Q: What does scalar-relativistic MP2 give for the Cd + Cd system (two neutral atoms in free space) (lowest electronic state found, head-on collision, by centre-of-mass energy) (remark: not checked against measurements)?
A: The minimum internuclear distance at a collision energy of 1 eV is 2.340 Å, the minimum internuclear distance at a collision energy of 3 eV is 2.081 Å, the minimum internuclear distance at a collision energy of 10 eV is 1.787 Å, the minimum internuclear distance at a collision energy of 30 eV is 1.523 Å and the minimum internuclear distance at a collision energy of 100 eV is 1.235 Å.

Q: What does optB88-vdW//rev-vdW-DF2 give for the reaction CH3CH* + O* → CH2CH* + OH* on the Ir(111) surface (remark: the same calculation in rev-vdW-DF2 missed its lab check)?
A: The energy barrier measured from the isolated adsorbed reactants is 1.06 eV.

Task: estimate the ωB97X-D3(BJ) result for gaseous Fe(CO)3(PH3) (name: tricarbonyl(phosphine)iron) (remark: a ground state's spin is unsure).
Answer: charge on the Fe atom from Hirshfeld population analysis (HPA) -0.06 e, Hirshfeld fragment charge of each CO ligand -0.06 e, q_Hirshfeld(PH3) 0.24 e, Hirshfeld N_α − N_β for the Fe atom 1.80, Hirshfeld spin population on each CO ligand 0.02 and PH3 ligand spin population (Hirshfeld) 0.13

Q: What does ωB97M-V//r2SCAN+rVV10 give for the reaction O-H* + HfCl4 → O-HfCl3* + HCl at a full inhibitor layer of butyl(dimethylamino)dimethylsilane (bound by SiMe2(nBu)(NMe2) + H* → SiC6H15* + C2H7N; 2.1 per nm²) on amorphous SiO2 with 4.1 OH per nm² (1.45 nm² cell) (remark: not checked against measurements; one patch of a glass that a learned potential made; the slab has a lower form)?
A: The ΔE_rxn (separated reactants → adsorbed products) is -0.23 eV.

Task: estimate the PBEsol result for monoclinic (P21/c) Hf0.5Zr0.5O2 with S on 3.12% of the anion sites (stress-free, one quasi-random Hf16Zr16O62S2 cell) (remark: not checked against measurements).
Answer: tr(ε_∞)/3 5.42

Task: estimate the r2SCAN+rVV10 result for the antipolar Pbca phase of ZrO2 with Ba substituted on 3.12% of the cation sites and 1.56% of the O sites vacant for charge compensation (clamped to the polar phase's (111) plane at -2% biaxial strain, in its own lowest orientation, one quasi-random Zr31BaO63 cell).
Answer: ECN(Ba) 7.1, average bond distance of Ba to its bonded neighbors 2.611 Å, ECN(Zr) 6.7, average bond distance of Zr to its bonded neighbors 2.134 Å, ECN(O) 3.3 and average bond distance of O to its bonded neighbors 2.133 Å

Q: What does harmonic transition-state theory on optB88-vdW//rev-vdW-DF2 give for the splitting of Mo(PF3)3* into Mo(PF3)2* and PF3* on the Mo3Si(110) surface with silicon as the outermost layer (remark: the same calculation in rev-vdW-DF2 missed its lab check on barriers)?
A: The log10 of the rate constant of the forward reaction in s⁻¹ at 200 °C is 1.2, the log10 of the rate constant of the forward reaction in s⁻¹ at 300 °C is 3.5, the log10 of the rate constant of the forward reaction in s⁻¹ at 400 °C is 5.0 and the log10(k_rev/s⁻¹) at 300 °C, per site at unit coverages is 4.1.

Q: What does r2SCAN+rVV10 give for Ga-doped rutile TiO2 with 2 Ga replacing Ti and 1 O vacancy per 8 formula units (lowest arrangement found, (101) film clamped to the lattice of SnO2, space group P1) (remark: not checked against measurements; for one orientation of the dopants)?
A: The effective co-ordination number of titanium is 5.2, the largest titanium shift from the ideal position is 0.34 Å and the largest oxygen shift from the ideal position is 0.25 Å.